Computed values

Compound & Symmetry & Functional & Volume [Å³ per atom] \\
\hline
CuV$_{3}$O$_{9}$ & No. 188 & r2SCAN & 16.7 \\